First-principles data

Task: estimate the r2SCAN meta-GGA result for γ-TaON.
Answer: r2SCAN-BTE phonon thermal conductivity at 300 K, maximised over all directions 12.30 W m⁻¹ K⁻¹ and r2SCAN-calculated κph/CLTE at T = 300 K 4.45 MW/m

Task: estimate the r2SCAN meta-GGA result for demicheleite-(I) (BiSI).
Answer: calculated density 6.22 g/cm³ and cohesive energy 2.65 eV per atom
As measured, it has a density of 6.75 g/cm³ (paraelectric phase I, X-ray density).